Computed values

According to DFT-r2SCAN, C substituting for Al in aluminum nitride (net charge -1 e) (remark: such values missed their lab check, which had only other elements) has an initial-state Al 2p core-level binding-energy shift relative to the perfect crystal, averaged over 2 atoms 2.2 Å from the defect center of -0.52 eV, an initial-state Al 2p core-level binding-energy shift relative to the perfect crystal, averaged over 2 atoms 2.7 Å from the defect center of -0.31 eV, an initial-state Al 2p core-level binding-energy shift relative to the perfect crystal, averaged over 2 atoms 3.1 Å from the defect center of -0.29 eV, an initial-state Al 2p core-level binding-energy shift relative to the perfect crystal, averaged over 2 atoms 3.2 Å from the defect center of -0.15 eV, an Al 2p binding energy shift relative to defect-free bulk in the initial-state approximation (single atom 3.9 Å from the defect centre) of -0.95 eV and an initial-state Al 2p core-level binding-energy shift relative to the perfect crystal, averaged over 2 atoms 4.0 Å from the defect center of -1.06 eV.
According to DFT-r2SCAN, an interstitial Ir atom in alpha-aluminum oxide (net charge -1 e) (remark: such values missed their lab check, which had only other elements) has an Al 2p binding energy shift relative to defect-free bulk in the initial-state approximation (single atom 1.8 Å from the defect centre) of -0.89 eV, an aluminum 2p initial-state core-level shift (CLS) in binding energy with respect to the pristine crystal, for the one atom with the lower value among 2 inequivalent types 2.1 Å from the center of the defect of -0.80 eV, an initial-state chemical shift of the aluminum 2p binding energy, referenced to the perfect lattice, for the atom with the higher value of 2 distinct kinds lying 2.1 Å from the centre of the defect of -0.14 eV, an Al 2p binding energy shift relative to defect-free bulk in the initial-state approximation (single atom 2.5 Å from the defect centre) of -0.98 eV, an Al 2p binding energy shift relative to defect-free bulk in the initial-state approximation (single atom 2.9 Å from the defect centre) of 0.12 eV and an Al 2p binding energy shift relative to defect-free bulk in the initial-state approximation (single atom 3.6 Å from the defect centre) of -0.40 eV.